Simulation summary

Task: estimate the LAK on r²SCAN geometries result for an In atom (bonded to 6 O; 3.97 Å from the defect) at interstitial H (charge -1; as a hydroxyl; nearest metals Ga at 2.5 Å, Zn at 2.7 Å, In at 2.7 Å, Zn at 3.1 Å and In at 3.2 Å) in amorphous In-Ga-Zn-O (In:Ga:Zn = 4:1:1) (remark: such values missed their lab check, which had only other elements; a learned potential made the glass; it may ionize in a larger cell; metals trap two of the electrons, and in HSE06 such forms are almost never as stable as charge +1).
Answer: QCC C_Q for In-115 -230 MHz

Q: What does PW6B95-D3(BJ)//ωB97X-D3(BJ) give for GeCl4 + AlI3 → GeCl3I + AlClI2 (gas-phase ligand exchange) (remark: not checked against measurements)?
A: The enthalpy of reaction at 298 K is -18.4 kJ/mol.

Q: What does hybrid DFT (HSE06) give for polar orthorhombic (Pca21) ZrO2 with Pb on 6.25% of the cation sites and compensating vacancies on 3.12% of the O sites (stress-free, one quasi-random Zr30Pb2O62 cell) (remark: not checked against measurements)?
A: The isotropic aggregate bulk modulus, (KV + KR)/2 is 178 GPa and the shear modulus (Voigt–Reuss–Hill average) is 94 GPa.

Q: What does LAK ΔSCF on r²SCAN geometries give for an O atom (neighbours Ga at 1.84 Å (which has 4 O), Zn at 2.01 Å (4 O), In at 2.10 Å (5 O); 2.46 Å from the defect) at an O vacancy (charge +2; the missing O was bonded to 2 In and 1 Zn; nearest metals In at 2.2 Å, Zn at 2.4 Å, In at 2.4 Å, In at 3.1 Å and Zn at 3.2 Å) in amorphous In-Ga-Zn-O (In:Ga:Zn = 2:1:1) (remark: not checked against measurements; a learned potential made the glass; without the cell's charged background, about 0.2 eV higher per unit of positive charge)?
A: The O 1s chemical shift in binding energy, referenced to the average of all O sites in the defect-free film is 0.25 eV.

Q: What does HSE06 (partly with r²SCAN force constants) + T-matrix and Boltzmann transport give for the point defect W_Si in Si (elemental silicon) (neutral, 2 unpaired electrons) (remark: the same calculation in r2SCAN missed its lab check; leaves out scattering by the defect's spin or reorientation; rough, as it's largely extrapolated to long waves; from a small supercell, whose images affect the defect strongly)?
A: The κL at 300 K with 1 × 10²¹ defects/cm³ is 16.7 W/(m·K).

Q: What does transition-state theory on ωB97M-V//r²SCAN+rVV10 give for H2 adsorbed on hydroxylated monoclinic ZrO2(-111), with 4.5 bridging OH per nm², carrying the product of Mo(CO)6 → Mo(CO)5* + CO (1.33 nm² cell) (remark: not checked against measurements)?
A: The log10[k_des,mol (s⁻¹)] at 150 °C is 12.6, the log10[k_des,mol (s⁻¹)] at 250 °C is 12.9 and the log10[k_des,mol (s⁻¹)] at 350 °C is 13.1.

Q: What does ωB97M-V/C-PCM//B3LYP-D4 give for In(OH)2(H2O)–SbH2 + H2O (aqueous In–Sb cleavage, InSb cluster model) (3 further explicit waters, in pure water, hydrolysis) (remark: this method missed its lab check; includes the metal's uptake of water; the metal may hold too few waters)?
A: The Gibbs free energy of association of the separated reactants into the reactant complex at 25 °C is -14.4 kJ/mol, the Gibbs energy of the first transition state relative to the separated reactants (2 H transfers, 25 °C) is 135.0 kJ/mol, the relative Gibbs free energy of the intermediate at 25 °C (bond not yet cleaved, nothing new on the metal centre apart from water, separated reactants = 0) is 66.2 kJ/mol and the Gibbs free energy of the product complex relative to the separated reactants at 25 °C is 72.7 kJ/mol.

Q: What does r²SCAN + T-matrix and Boltzmann transport give for the point defect As_O in ZnO (zinc monoxide) (neutral, 1 unpaired electron, 1e20 defects/cm³) (remark: this method missed its lab check; leaves out scattering by the defect's spin or reorientation)?
A: The average inverse phonon lifetime due to defects at 1.5 THz is 50 ns⁻¹, the average inverse phonon lifetime due to defects at 2 THz is 190 ns⁻¹, the average inverse phonon lifetime due to defects at 3 THz is 75 ns⁻¹ and the average inverse phonon lifetime due to defects at 4 THz is 69 ns⁻¹.

Task: estimate the r²SCAN-D4//ωB97X-D3(BJ) result for the gas-phase dissociative electron attachment e⁻ + TiMeF → TiMe + F⁻ (remark: not checked against measurements).
Answer: thermochemical threshold Eth(0 K) 3.11 eV

Q: What does r²SCAN+rVV10 give for the reaction O-H* + AlMe3 → O-AlMe2* + CH4 (AlMe3 = trimethylaluminium) at a full inhibitor layer of bis(dimethylamino)dimethylsilane (bound by SiMe2(NMe2)2 + H* → SiC4H12N* + C2H7N; 2.1 per nm²) on a-SiO2 (4.1 OH/nm²) (1.45 nm² cell) (remark: one patch of a glass that a learned potential made; the slab has a lower form)?
A: The interatomic distance between the reacting hydrogen and carbon atoms at the transition state is 1.58 Å, the interatomic distance between the reacting aluminum and oxygen atoms at the transition state is 1.96 Å, the interatomic distance between the reacting oxygen and hydrogen atoms at the transition state is 1.12 Å and the interatomic distance between the reacting aluminum and carbon atoms at the transition state is 2.07 Å.

Q: What does ωB97M-V//ωB97X-D3(BJ) give for the gas-phase dissociation InMe(CF3)⁻ → In(CF3)⁻ + CH3 (remark: not checked against measurements)?
A: The E_diss at 0 K is 2.30 eV.

Task: estimate the RPBE result for O at an interstitial site of the asymmetric 31° (-5 -3 4)/(-3 2 1) grain boundary in θ-CuAl2 (site ranked 63 of 88 from the most stable by a learned potential, 0.91 solute atoms per nm²) (remark: not checked against measurements).
Answer: segregation energy (segregated site minus most favorable site in bulk CuAl2) 1.06 eV

Q: What does PBE0-D3(BJ)//ωB97M-V give for the gas-phase reaction S(OEt)2 → S(OH)(OEt) + C2H4 (remark: not checked against measurements)?
A: The one-step enthalpy of the transition state relative to the reactants at 298 K is 227.2 kJ/mol.

Task: estimate the DD-PBE0 + transition-state theory with r²SCAN prefactors result for an O vacancy in amorphous In-Ga oxide (In:Ga = 1:2) (mean over sites) (remark: a learned potential made the glass; not checked against measurements).
Answer: log10 vacancy hopping rate [s⁻¹], lowest-Ea jump, charge +2, 100 °C 3.1, log10 vacancy hopping rate [s⁻¹], lowest-Ea jump, charge +2, 250 °C 5.8 and log10 vacancy hopping rate [s⁻¹], lowest-Ea jump, charge +2, 400 °C 7.4

Task: estimate the detailed balance with unit sticking on optB88-vdW//rev-vdW-DF2 result for CH3NH2 adsorbed on Co(0001) (remark: the same calculation in rev-vdW-DF2 missed its lab check on binding energies).
Answer: base-10 logarithm of the desorption rate constant in s⁻¹ at 200 °C 5.9, base-10 logarithm of the desorption rate constant in s⁻¹ at 300 °C 7.7 and base-10 logarithm of the desorption rate constant in s⁻¹ at 400 °C 8.9

Q: What does r²SCAN with semicore states give for an O atom (bonded to 1 In, 1 Ga and 2 Zn at 1.88 to 2.17 Å) in low-density amorphous InGaZnO4 (5.53 g/cm³) (defect-free, quenched sample 6) (remark: such values missed their lab check; a learned potential made the glass)?
A: The C_Q(¹⁷O) is 1.43 MHz.

Q: What does r²SCAN on PBEsol geometries give for random substitution of aluminum by gold in AuAl2 (gold dialuminide) (space group #225) (5.8 per 100 lattice sites, or 9% of the Al sites)?
A: The electronic density of states at the Fermi energy, N(EF) is 0.31 states/(eV atom).

Q: What does r²SCAN+rVV10 give for cubic zinc-blende GaN with 16.7% of the cations substituted by Ca and 16.7% by Ti (stress-free, one quasi-random Ga32Ca8Ti8N48 cell)?
A: The effective coordination number of gallium is 3.9, the average first-shell bond length of Ga is 1.959 Å, the effective coordination number of titanium is 3.9, the average first-shell bond length of Ti is 1.928 Å, the effective coordination number of calcium is 4.0 and the average first-shell bond length of Ca is 2.263 Å.

Q: What does rev-vdW-DF2 give for the SiCl2CH2CHCH2* → SiClCH2CHCH2* + Cl* step on the Si-terminated IrSi(011) slab (axes b < a < c) (remark: this method missed its lab check; no saddle was found on the path; the top lies below the separated reactants or products)?
A: The energy barrier of the proposed pathway from the adsorbed reactant is -0.01 eV.

Task: estimate the rev-vdW-DF2 result for an adlayer of CoCp on Si-terminated CoSi2(111) (1.49 nm² cell).
Answer: work function at a coverage of 4.7 per nm² 4.59 eV and mean Bader charge per adsorbate at 4.7 per nm² -0.19 e

Task: estimate the r²SCAN+rVV10 result for the reaction [C2H2N3]* + Hf(NMe2)4 → NMe2* + [C2H2N3]Hf(NMe2)3* (Hf(NMe2)4 = tetrakis(dimethylamido)hafnium) at a full inhibitor layer of 1,2,4-triazole (bound by triazole + OH* → C2H2N3* + H2O; 4.2 per nm²), less one molecule per cell, on a-HfO2 (6.7 OH/nm²) (1.19 nm² cell) (remark: not checked against measurements; one patch of a glass that a learned potential made).
Answer: reaction energy before product desorption, relative to the separated reactants -1.04 eV

Q: What does DFT (r2SCAN) give for the point defect Ge_Al in AlN (aluminium nitride) (charge -1)?
A: The Bader charge of one N atom 4.9 Å from the defect center is -2.41 e.

Q: What does rev-vdW-DF2 give for a single W adatom on bare TiN(100) (remark: the same calculation in r2SCAN+rVV10 missed its lab check on barriers)?
A: The hopping diffusion barrier E_hop along the lowest-barrier direction is 0.543 eV.

Task: estimate the HSE06 (partly with r²SCAN force constants) + T-matrix and Boltzmann transport result for a vacancy on N's site in wurtzite GaN (space group P63mc) (charge +3, no free-carrier scattering, 1e20 defects/cm³) (remark: the same calculation in r2SCAN missed its lab check on dopants that give free carriers; the defect's scattering is probably a little low; a lower structure may have been missed; this charge state may not be the stable one).
Answer: average inverse phonon lifetime due to defects at 1 THz 0.25 ns⁻¹, average inverse phonon lifetime due to defects at 1.5 THz 1.3 ns⁻¹, average inverse phonon lifetime due to defects at 2 THz 4.7 ns⁻¹, average inverse phonon lifetime due to defects at 3 THz 51 ns⁻¹, average inverse phonon lifetime due to defects at 4 THz 130 ns⁻¹ and average inverse phonon lifetime due to defects at 6 THz 85 ns⁻¹

Task: estimate the r²SCAN+rVV10 result for the removal of one surface atom as CuCl2(g) on Cl-adsorbed Cu(111) (θ = 9.1 Cl/nm², initially adsorbate-free surface) (0.66 nm² cell) (remark: not checked against measurements; an upper bound).
Answer: lowest removal energy found among the sites, with any ligands supplied by the surface 2.30 eV

Q: What does ωB97M-V//PBE0-D3(BJ) in PySCF give for the gas-phase reaction Al(Me-amd)Cl2 → Al(CH3)Cl2 + CH3NCNCH3 (Me-amd: N,N'-dimethylacetamidinate) (remark: not checked against measurements)?
A: The reaction enthalpy at 298 K is 283.4 kJ/mol.

Q: What does optB88-vdW//rev-vdW-DF2 give for CCHCHO* → CCHCO* + H* on Ru(0001) (remark: not checked against measurements)?
A: The energy of reaction with all species adsorbed separately is -0.04 eV.

Task: estimate the DFT-PBEsol result for Y-doped wurtzite AlN with Y on 50% of cation sites (stress-free, one quasi-random Al24Y24N48 cell, single domain) (remark: the same calculation in r2SCAN+rVV10 missed its lab check).
Answer: d33 39.2 pm/V, d31 -15.6 pm/V, d15 -3.7 pm/V and d33,f of a substrate-clamped film along the c axis 17.29 pm/V

Task: estimate the PBEsol on r²SCAN+rVV10 geometries result for a shorted capacitor of polar (Pca21) Hf0.5Zr0.5O2 (111) between Rh(111) electrodes (8 cation planes thick, ordered alloy, fcc Rh strained to fit the film, abrupt single-domain model, polarization counted from cubic fluorite) (remark: the same calculation in HSE06 missed its lab check).
Answer: Φn (P pointing away from the interface) 1.79 eV, electron Schottky barrier height with polarization pointing toward the interface 1.89 eV, hole injection barrier at the electrode from which the polarization points away 2.23 eV and depth of the valence-band maximum below the electrode Fermi level (P toward the interface) 2.13 eV

Task: estimate the r²SCAN+rVV10 result for RP Sr2ZrO4 ((001) film at 0% biaxial strain, space group P42/ncm) (remark: not checked against measurements).
Answer: deformation energy vs. the unstressed lattice -0.1 meV per formula unit and average in-plane stress (tensile positive) 0.0 GPa

Task: estimate the ωB97M-V//ωB97X-D3(BJ) result for the gas-phase dissociation Mo(NtBu)Me⁻ → Mo(NtBu) + CH3⁻ (remark: not checked against measurements; a ground state's spin is unsure).
Answer: E_diss at 0 K 3.74 eV

Task: estimate the ωB97M-V//ωB97X-D3(BJ) result for the electron-induced cleavage of a free Zr(SH)2 molecule into neutral Zr(SH), the SH⁺ fragment ion and 2 outgoing electrons (remark: not checked against measurements; a ground state's spin is unsure).
Answer: thermochemical threshold Eth(0 K) 14.49 eV